Simulation summary

LiMn2PdN (P4/mmm) / r2SCAN meta-GGA / density: 6.56 g/cm³ / energy above competing phases: 17 meV/atom / cohesive energy: 3.96 eV/atom / states at Fermi level: 0.12 per eV per atom
monoclinic Na₂LuBiS₄ (P2/m, monoclinic) / r2SCAN+rVV10 / net magnetic moment: 0.0 μB per atom
cubic YOsIrSi (F4̄3m, cubic) / r2SCAN+rVV10 / bulk modulus: 209 GPa
cubic Na₂MoO₄ (Fd3̄m, cubic) / r2SCAN meta-GGA / formation energy: -2.2 eV per atom [experiment: formation enthalpy = -368 kcal/mol (298 K)]
tetragonal SmRh₂Ge₂ (I4/mmm, tetragonal) / r2SCAN meta-GGA / volume: 18 Å³ per atom
cubic Zr₂Ir₆B (Fm3̄m, cubic) / DFT (PBEsol) / volume: 14 Å³ per atom
orthorhombic K₂Fe₃CuAs₄ (Ima2, orthorhombic) / r2SCAN+rVV10 / largest atomic moment: 2.83 μB / magnetisation: 0.00 T / size of the spin polarisation at Fermi level: 0.0 % / lead of parallel spins over the best other order: -255 meV per magnetic atom
cubic K₂NaGaH₆ (Fm3̄m, cubic) / r2SCAN meta-GGA / volume: 13 Å³ per atom
monoclinic Cr₂V₃O₆ (C2/m, monoclinic) / r2SCAN+U / density: 5.26 g/cm³ / energy above competing phases: 67 meV/atom
orthorhombic Rb₂WSe₄ (Pnma, orthorhombic), compare: mixture / PBEsol against the same mixture / energy in PBEsol above the mixture of its competing phases: -3 meV per atom
orthorhombic SrCuO₂ (Cmcm, orthorhombic) / r2SCAN+rVV10 / net magnetic moment: 0.0 μB per atom
tetragonal Na₄AsI (I4₁/amd, tetragonal) / HSE06 hybrid DFT / theoretical least direct gap: 1.45 eV